r2SCAN+rVV10 predicts that the H-terminated Ge(110) surface, one H atop each top Ge atom, after Cl substitution of 0.7 H nm⁻² (cell area 1.36 nm²) (remark: from a provisional projection) has an ICOHP(Cl-Ge), mean for added Cl bonded to 1 Ge of -5.76 eV and a mean ICOBI per Cl–Ge bond, added Cl with 1 Ge neighbours of 0.82.